compound & space group & method & remark & formation energy [eV/atom] \\
\hline
ordered Bi$_{2}$Se$_{0.75}$Te$_{0.25}$ & P3m1 & LDA & - & -0.2 \\
MnVP$_{2}$ & P-3m1 & LDA & doubtful: it includes the strain energy of another functional's geometry & -0.7 \\
Pb2SnHf3O9 & P-3m1 & PBEsol & - & -2.5 \\
ordered Ge$_{1.5}$Si$_{1.5}$N$_{4}$ & R3 & RPBE & doubtful: it includes the strain energy of another functional's geometry & -0.2 \\
ZrNbCSi & R3m & SevenNet-l3i5 (machine-learned potential) & - & -0.7 \\
Pb$_{6}$C$_{5}$Ge & P3m1 & rev-vdW-DF2 & - & 1.3 \\
Ti$_{5}$VO$_{10}$ & Amm2 & r²SCAN & - & -3.2 \\
Sb$_{4}$N$_{3}$F$_{3}$ & C2/m & PBEsol & - & -0.6 \\